Within PBEsol, AgSnSb in P3m1 is found to have a density of 7.984 g/cm³, a mean distance to the nearest neighbour of 2.842 Å, a lattice constant a of 3.859 Å, a lattice constant c of 5.618 Å and a mean distance from the Ag site to its 6 nearest neighbours of 2.844 Å. ZnTl2Se4 in I-4 was studied in LDA, where its volume equals 26 Å³ per atom. Ga4HfSb4Zr3 in #107 was studied in PBEsol (remark: without LO-TO splitting), where its highest zone-center phonon frequency equals 223 cm⁻¹. Cu2MgO4 in I41/amd was studied in r2SCAN, where its density equals 4.547 g/cm³, its mean distance to the nearest neighbour equals 1.845 Å, its lattice constant a equals 5.409 Å, its lattice constant c equals 10.76 Å and its mean distance from the Mg site to its 4 nearest neighbours equals 1.977 Å. AlAsGa4P4 in #44 was studied in r2SCAN, where its lattice constant a equals 3.890 Å, its lattice constant b equals 3.890 Å, its lattice constant c equals 27.48 Å, its density equals 4.031 g/cm³ and its mean distance to the nearest neighbour equals 2.376 Å. Within MACE-MPA-0 (machine-learned potential), Al3CuSc2 in #166 is found to have a bulk modulus of 100 GPa. Within r2SCAN, Mg3S4Sn in #123 (shear strain of +5.4% between the [100] and [001] directions) is found to have a mean distance to the nearest neighbour of 2.589 Å, a shortest distance from S to its first shell of neighbours of 2.529 Å and a longest distance from S to its first shell of neighbours of 2.817 Å. Within r2SCAN, GaInN4Sc2 in #65 is found to have a volume of 11 Å³ per atom.